We ran PBEsol ΔSCF on HSE06 geometries on a Hf atom (bonded to 5 O at 1.98 to 2.05 Å; 2.9 Å from the defect's centre; 1.2 Å into the amorphous HfO2 from the interface) at an O vacancy with added 2 H (charge +4; 1.0 Å into the amorphous InGaZn4O7 from the interface) in a stack of a-HfO2/a-InGaZn4O7 stack (remark: atoms' shifts narrowly missed their lab check; one small model of the interface; includes a wider rearrangement of the stack; the passivant doesn't stay bonded at the defect; the frozen core made Hf's shifts 21% too large in test molecules) and found that its core-level Hf 4f binding-energy shift (relative to the same atom without the defect) is 0.12 eV, its initial-state part of the Hf 4f shift (relative to the same atom without the defect) is 0.05 eV and its final-state (screening) part of the Hf 4f shift (relative to the same atom without the defect) is 0.07 eV.
When a germanium–hafnium defect pair (Ge(Zr)–Hf(Zr)) in monoclinic zirconium(IV) oxide (P21/c, No. 14) (charge 0, atom: Hf with 7 O at 2.04 to 2.24 Å, part of the defect) is calculated with PBEsol ΔSCF on r2SCAN geometries (remark: such values missed their lab check, which had only other elements; the frozen core may make Hf's shifts 10 to 20% too large), the core-level Hf 4f binding-energy shift (relative to Hf on Zr's site at charge 0) is -0.04 eV.
We ran PBEsol ΔSCF on HSE06 geometries on a Hf atom (bonded to 7 O at 2.07 to 2.25 Å; 5.8 Å from the defect's centre; 3.7 Å into the orthorhombic Hf0.5Zr0.5O2 from the interface) at interstitial H (charge +1; 3.9 Å into the orthorhombic Hf0.5Zr0.5O2 from the interface) in a stack of orthorhombic Hf0.5Zr0.5O2(100) film on an amorphous SiO2 substrate (remark: atoms' shifts narrowly missed their lab check; one small model of the interface; the alloy is an ordered stand-in; the frozen core made Hf's shifts 21% too large in test molecules) and found that its core-level Hf 4f binding-energy shift (relative to the mean line inside the orthorhombic Hf0.5Zr0.5O2 without the defect) is 0.09 eV, its initial-state part of the Hf 4f shift (relative to the mean line inside the orthorhombic Hf0.5Zr0.5O2 without the defect) is 0.08 eV and its final-state (screening) part of the Hf 4f shift (relative to the mean line inside the orthorhombic Hf0.5Zr0.5O2 without the defect) is 0.01 eV.
We ran PBEsol ΔSCF on HSE06 geometries on a Hf atom (bonded to 5 O at 1.93 to 2.28 Å; 2.0 Å from the defect's centre; 1.2 Å into the monoclinic HfO2 from the interface) at an O vacancy (charge 0; 2.5 Å into the monoclinic HfO2 from the interface) in a stack of monoclinic HfO2(001) on amorphous SiO2 (remark: atoms' shifts narrowly missed their lab check; one small model of the interface; the frozen core made Hf's shifts 21% too large in test molecules) and found that its core-level Hf 4f binding-energy shift (relative to the same atom without the defect) is -0.52 eV, its initial-state part of the Hf 4f shift (relative to the same atom without the defect) is -0.10 eV and its final-state (screening) part of the Hf 4f shift (relative to the same atom without the defect) is -0.42 eV.
When a Hf atom (bonded to 6 O at 2.07 to 2.37 Å; 2.5 Å from the defect's centre; 3.5 Å into the amorphous HfO2 from the interface) at an O vacancy (charge -2; spin moment 2 μB; 5.1 Å into the amorphous HfO2 from the interface) in a stack of amorphous HfO2 on amorphous Al2O3 is calculated with PBEsol ΔSCF on HSE06 geometries (remark: atoms' shifts narrowly missed their lab check; one small model of the interface; the mean of any spin-split line; includes a wider rearrangement of the stack; the frozen core made Hf's shifts 21% too large in test molecules), the core-level Hf 4f binding-energy shift (relative to the mean line inside the amorphous HfO2 without the defect) is -1.46 eV.
When a Hf atom (bonded to 5 O at 2.01 to 2.43 Å and 2 N at 2.12 to 2.50 Å; bonded to the added N; 2.6 Å into the amorphous HfO2 from the electrode's outer plane) at interstitial N (2.2 Å into the amorphous HfO2 from the electrode's outer plane) in a stack of amorphous HfO2 between TiN(001) electrodes is calculated with PBEsol ΔSCF on r2SCAN geometries (remark: atoms' shifts narrowly missed their lab check; one small model of the interface; the stack has a lower, rebuilt form; includes a wider rearrangement of the stack; without the defect, a final state screened by an electron from the metal, up to 1 eV under the poorly screened one; the frozen core made Hf's shifts 21% too large in test molecules), the core-level Hf 4f binding-energy shift (relative to the same atom without the defect) is 0.00 eV, the initial-state part of the Hf 4f shift (relative to the same atom without the defect) is -0.48 eV and the final-state (screening) part of the Hf 4f shift (relative to the same atom without the defect) is 0.48 eV.
When a Hf atom (bonded to 6 O at 1.96 to 2.23 Å; 4.9 Å from the defect's centre; 2.9 Å into the amorphous HfO2 from the interface) at interstitial H (charge +1; 1.7 Å into the amorphous HfO2 from the interface) in a stack of a-HfO2/ML-WSe2 is calculated with r2SCAN ΔSCF on HSE06+D3(BJ) geometries (remark: atoms' shifts narrowly missed their lab check; one small model of the interface; includes a wider rearrangement of the stack; the frozen core made Hf's shifts 21% too large in test molecules), the core-level Hf 4f binding-energy shift (relative to the same atom without the defect) is 0.09 eV.
When a barium–vacancy defect pair (Ba(Hf)–V(O)) in monoclinic hafnium(IV) oxide (charge 0, on the O site with 3 Hf at 2.04 to 2.14 Å, atom: Hf with 6 O at 2.01 to 2.15 Å, 2.3 Å from the defect) is calculated with HSE06 ΔSCF on r2SCAN geometries (remark: such values missed their lab check, which had only other elements; the frozen core may make Hf's shifts 10 to 20% too large), the core-level Hf 4f binding-energy shift (relative to the perfect crystal) is 0.34 eV.
We ran r2SCAN ΔSCF on HSE06 geometries on a Hf atom (bonded to 6 O at 1.96 to 2.15 Å; 5.2 Å from the defect's centre; 1.3 Å into the amorphous HfO2 from the SiO2/HfO2 interface nearest the channel's lower face) at interstitial H (charge +1; 0.2 Å into the amorphous SiO2 from the SiO2/HfO2 interface nearest the channel's lower face) in a stack of Si(110)/SiO2/HfO2 stack (remark: atoms' shifts narrowly missed their lab check; one small model of the interface; a final state kept from drawing electrons into an empty level; the frozen core made Hf's shifts 21% too large in test molecules) and found that its core-level Hf 4f binding-energy shift (relative to the mean line inside the amorphous HfO2 without the defect) is 0.07 eV.
When a Hf atom (bonded to 1 H at 1.98 Å and 6 O at 2.06 to 2.29 Å; bonded to the added H; 2.7 Å into the monoclinic HfO2(010) from the electrode's outer plane) at interstitial H (1.6 Å into the monoclinic HfO2(010) from the electrode's outer plane) in a stack of monoclinic-phase HfO2(010) capacitor with Mo(110) electrodes and 5.6 excess O atoms per nm² is calculated with LAK ΔSCF on r2SCAN geometries (remark: atoms' shifts narrowly missed their lab check; one small model of the interface; without the defect, a final state screened by an electron from the metal, up to 1 eV under the poorly screened one; the frozen core made Hf's shifts 21% too large in test molecules), the core-level Hf 4f binding-energy shift (relative to the same atom without the defect) is -0.23 eV.
We ran r2SCAN ΔSCF on a hafnium–hydrogen defect pair (Hf(Y)–H(i)) in cubic yttrium sesquioxide (charge 0, on the Y site with 6 O at 2.28 Å, atom: Hf with 6 O at 2.06 to 2.14 Å, part of the defect) (remark: such values missed their lab check, which had only other elements; the frozen core may make Hf's shifts 10 to 20% too large) and found that its core-level Hf 4f binding-energy shift (relative to Hf on Y's site at charge +1) is -0.30 eV, its initial-state part of the Hf 4f shift (relative to Hf on Y's site at charge +1) is -0.31 eV and its final-state (screening) part of the Hf 4f shift (relative to Hf on Y's site at charge +1) is 0.01 eV.
We ran HSE06 ΔSCF on r2SCAN geometries on a hafnium–oxygen defect pair (Hf(Si)–O(i)) in β-trisilicon tetranitride (P63/m, No. 176) (charge 0, atom: Hf with 5 N at 1.99 to 2.77 Å and 1 O at 2.03 Å, part of the defect) (remark: such values missed their lab check, which had only other elements; the frozen core may make Hf's shifts 10 to 20% too large) and found that its core-level Hf 4f binding-energy shift (relative to Hf on Si's site at charge 0) is -0.02 eV.
When a Hf atom (bonded to 6 O at 1.98 to 2.29 Å; 2.3 Å from the defect's centre; 0.5 Å into the amorphous HfO2 from the interface) at an O vacancy (charge +2; 0.9 Å into the amorphous InGaZnO4 from the interface) in a stack of a-HfO2/a-InGaZnO4 stack is calculated with PBEsol ΔSCF on HSE06 geometries (remark: atoms' shifts narrowly missed their lab check; one small model of the interface; includes a wider rearrangement of the stack; the frozen core made Hf's shifts 21% too large in test molecules), the core-level Hf 4f binding-energy shift (relative to the same atom without the defect) is 0.44 eV, the initial-state part of the Hf 4f shift (relative to the same atom without the defect) is 0.48 eV and the final-state (screening) part of the Hf 4f shift (relative to the same atom without the defect) is -0.04 eV.
We ran PBEsol ΔSCF on HSE06 geometries on a Hf atom (bonded to 5 O at 2.04 to 2.40 Å and 1 N at 2.04 Å; bonded to the added N; 2.4 Å into the amorphous HfO2 from the interface) at an O vacancy with added N (charge -1; 1.0 Å into the amorphous HfO2 from the interface) in a stack of amorphous HfO2 on amorphous InGa3Zn2O8 (remark: atoms' shifts narrowly missed their lab check; one small model of the interface; the frozen core made Hf's shifts 21% too large in test molecules) and found that its core-level Hf 4f binding-energy shift (relative to the same atom without the defect) is -0.69 eV, its initial-state part of the Hf 4f shift (relative to the same atom without the defect) is -0.61 eV and its final-state (screening) part of the Hf 4f shift (relative to the same atom without the defect) is -0.08 eV.